Q: What does DFT-r2SCAN give for W diffusion along the Σ5 (001) twist grain boundary in bcc Mo (remark: this method missed its lab check)?
A: The ΔE<sub>sub</sub> of W relative to the most stable W state there is 0.00 eV, the energy of the W_Mo–v_Mo pair above the most favourable W configuration there is 1.47 eV and the E(W interstitial or interstitialcy) − E(most stable W state there) is 2.03 eV.